DFT results

Crystal	Space group	Method	Logarithmic average phonon frequency ω_log in r2SCAN [meV]	Twice the first moment of the Eliashberg function α²F(ω) in r2SCAN [meV²]
tetragonal Nb2AcK2O7	I4/mmm	r2SCAN meta-GGA	33.6	783